{"compound": "Ru-Co compound Ru₅Co", "space_group": "P-3m1", "method": "r2SCAN", "density of states within about 0.4 eV of the Fermi energy [states/eV per atom]": 0.851, "electron spin polarization in an energy window around EF [%]": -8.11, "max. atomic spin moment ms [μB]": 1.789}
{"compound": "rocksalt CdTe", "method": "PBEsol", "bulk modulus B0 [GPa]": 57, "experimental value": "bulk modulus = 68.7 GPa (6-coordinate, high-pressure phase)"}
{"compound": "Ti-Ta-Ru-Co compound Ti₃Ta₂Ru₄Co", "space_group": "P4mm", "system": "(110) face, 6.4-Å-thick slab", "method": "HISS", "E_vac − EF [eV]": 4.71}
{"compound": "AlSCl", "space_group": "P2₁/m", "system": "Al-site Si, 1/8 substitution", "method": "mTASK", "net spin magnetization integrated over the cell [μB]": 0.994, "max. atomic spin moment ms [μB]": 0.309}
{"compound": "Au7Al3", "space_group": "P63mc", "system": "Hg substituting for Al, 1 in 12", "method": "optPBE-vdW", "density of states within about 0.4 eV of the Fermi energy [states/eV per atom]": 0.284}
{"compound": "Zr₄C₃Si", "space_group": "P6₃/mmc", "system": "neutral native C interstitial, 64-atom cell, chemical potentials of the pure elements", "method": "PBEsol", "remark": "doubtful", "energy of formation [eV]": 0.87}
{"compound": "Sc5AlN6", "space_group": "Pmmm", "method": "HISS", "calculated widest gap in the density of states around EF [eV]": 1.736, "calculated gap between the highest occupied and lowest unoccupied levels [eV]": 1.736}
{"compound": "ordered Mg₀.₇₅Zn₀.₂₅Te", "space_group": "Cm", "method": "r2SCAN", "orientationally averaged effective hole mass (harmonic average) [m_0]": 0.423}
{"compound": "GeSb4STe6", "space_group": "P-3m1", "system": "Hf substituting for Sb (next to 6 Te), 1 in 12", "method": "r²SCAN+rVV10+SOC", "remark": "doubtful: it includes the strain energy of another functional's geometry", "ΔE_sub [eV]": -1.55}
{"compound": "Y10In3Sn3", "space_group": "P-62m", "method": "r2SCAN", "cell parameter a [Å]": 8.965, "c-axis length [Å]": 6.693}
{"compound": "Hf₂GeAs₃", "space_group": "P-4m2", "system": "neutral Ge vacancy, 24-atom cell, chemical potentials of the pure elements", "method": "r2SCAN", "energy of formation [eV]": 0.05}
{"compound": "Y3ScO6", "space_group": "Cmc21", "system": "Hf substituting for Sc, 1 in 4", "method": "MACE-MPA-0 (machine-learned potential)", "ΔE_sub [eV]": 0.12}
{"compound": "IrCo", "space_group": "R3m", "system": "Fe substituting for Co (site 4 of 4), 25% Fe", "method": "LDA", "remark": "not the ground state", "density of states within about 0.4 eV of the Fermi energy [states/eV per atom]": 1.323, "electron spin polarization in an energy window around EF [%]": -10.21, "net spin magnetization integrated over the cell [μB]": 6.278, "max. atomic spin moment ms [μB]": 1.951}
{"compound": "V-Cr compound VCr", "space_group": "Imma", "method": "PBEsol", "atomic volume [Å³/atom]": 12.0}
{"compound": "cadmium zinc telluride Cd₄Zn₃Te₇", "space_group": "Imm2", "system": "neutral Cu interstitial defect, 28-site supercell", "method": "HSE06", "calculated gap between the highest occupied and lowest unoccupied levels [eV]": 0.000}
{"compound": "Ni-Ti compound NiTi", "space_group": "Pnma", "system": "(100) face, 10.2-Å-thick slab", "method": "PBEsol", "E_vac − EF [eV]": 3.36}
{"compound": "ordered Mg₀.₅Zn₀.₅Ag", "space_group": "Fm-3m", "system": "Mg-site Cd, 1/8 substitution", "method": "PBEsol", "ΔE_sub [eV]": 0.56}
{"compound": "hafnium manganese oxide HfMnO₄", "space_group": "P2/c", "system": "(010) face, 10.3-Å-thick slab", "method": "HSE06", "remark": "not the ground state", "avg. NN distance rNN [Å]": 1.872, "z_max − z_min of the slab's atomic positions [Å]": 9.388, "separation of the closest pair of atoms [Å]": 1.797}
{"compound": "Mg-V-Ga compound MgV₂Ga₄", "space_group": "I4/mmm", "system": "vanadium-site Mo, 1/8 substitution", "method": "PBEsol", "remark": "doubtful: the cells may be in different spin or electronic states, so their differences needn't come from the stated change", "density of states within about 0.4 eV of the Fermi energy [states/eV per atom]": 0.461}
{"compound": "Sn₂Si₅C₆Ge", "space_group": "R3m", "method": "r2SCAN", "cell parameter a [Å]": 3.299, "c-axis length [Å]": 58.54}
{"compound": "Cr₃Ni₃C₂N₂", "space_group": "Cm", "method": "PBEsol", "atomic volume [Å³/atom]": 8.5}
{"compound": "Y-Pd-Zn compound YPd₂Zn₄", "space_group": "P4₂/mnm", "method": "r2SCAN", "density of states within about 0.4 eV of the Fermi energy [states/eV per atom]": 0.351}
{"compound": "Cu3NiTe2Se2", "space_group": "Cmm2", "method": "MACE-MPA-0 (machine-learned potential)", "bulk modulus B0 [GPa]": 19}
{"compound": "niobium tungsten selenide NbWSe₄", "space_group": "Pm", "method": "HSE06+D3(BJ)", "density of states within about 0.4 eV of the Fermi energy [states/eV per atom]": 0.321}